Calculated properties

HSE06 on r²SCAN geometries run on a-InGaZnO₄ (cooling rate 270 K/ps), Ga atom (bonded to 4 O; 3.04 Å from the defect) at interstitial H (charge -1; as H on metal; nearest metals Zn at 1.7 Å, In at 1.9 Å, Zn at 2.6 Å, Ga at 2.8 Å and Ga at 3.0 Å) (remark: such values missed their lab check; a learned potential made the glass; usually not the lowest form at this charge) finished: ⁷¹Ga C_Q = 13.7 MHz